Calculated properties

Compound & Symmetry & Method & Remark & Result \\
\hline
Tl₃AsO₃ & R3m & SevenNet-l3i5 (machine-learned potential) & doubtful: the cell is unstable against strain in DFT & c44 2.82 GPa; VRH Poisson's ratio 0.377; isotropic aggregate VP 1.567 km s⁻¹; polycrystalline transverse sound velocity 0.695 km s⁻¹; Debye temperature from elastic wave velocities 82.59 K \\
Co₉Fe & P-6m2 & SevenNet-0 (machine-learned potential) & - & c44 68.84 GPa \\